Simulation summary

Formula & Space group & System & observed & Theory & Remark & Result \\
\hline
WMoO6 & Pmn21 & sheet, 3 layers & - & r2SCAN0 & doubtful & electron affinity 6.49 eV \\
gallium arsenide (GaAs) & - & - & formation enthalpy -71 kJ/mol, or -0.368 eV/atom (298 K) & PBE & - & energy of formation -0.35 eV/atom \\
MnS2 & P-1 & - & - & PBE+D3(BJ) & doubtful: the gap is so narrow that the bands may be inverted & hole mass (harmonic mean over directions) 1.083 m_e \\
hexagonal gadolinium oxide & - & (0001) surface, film 5.8 angstroms in thickness & - & LDA & - & net moment 2.80 μB/atom \\
Co23B6 & Fm-3m & neutral B interstitial, 29-atom cell & - & PBE & - & density of states within about 0.4 eV of the Fermi level 1.060 states/eV per atom; spin polarisation near the Fermi level -57.39 %; net spin moment of the cell 27.49 μB; largest spin moment on one atom 1.980 μB \\
ordered TiSi0.5Ge0.5 & Pmmm, no. 47 & Ti_Si[0], -1.2% biaxial epitaxial strain on (100) (ordered-phase indexing), 32-atom simulation cell & - & PBE & - & mean outward shift of the defect site's first shell of neighbours -0.005 Å; largest shift of a host atom 0.169 Å \\
Ti3MoN2 & Imm2, no. 44 & - & - & SevenNet-l3i5 (machine-learned potential) & - & bulk modulus 203 GPa \\
magnesium iodide (MgI2) & - & Mg_I[0] in a sheet, 36-atom simulation cell & - & HSE06 & - & ionization energy 4.15 eV \\